Calculated properties

Crystal	Case	Theory	Remark	Initial-state Al 2p BE with the defect minus that without it, for one atom 2.7 Å from the defect center [eV]	Initial-state O 1s BE with the defect minus that without it, for one atom 2.8 Å from the defect center [eV]	Initial-state O 1s BE with the defect minus that without it, for one atom 2.9 Å from the defect center [eV]	Initial-state O 1s BE with the defect minus that without it, for one atom 3.1 Å from the defect center [eV]	Defect-induced ΔEB(O 1s) (initial state, one atom 3.2 Å from the defect center, lower of 2 distinct values there) [eV]	Defect-induced O 1s core-level binding energy shift (initial-state approximation, single atom at 3.2 Å from the defect centre, higher-valued of 2 groups there) [eV]
a-Al2O3 on bixbyite-type In2O3(001)	O vacancy (charge +2; 1.9 Å into the amorphous Al2O3 from the interface; nearest its centre are O at 1.9 Å, Al at 1.9 Å and O at 2.1 Å) in a stack	PBEsol on HSE06 geometries	atoms' shifts narrowly missed their lab check; one small model of the interface; includes a wider rearrangement of the stack	0.32	0.20	-1.33	0.51	1.03	1.12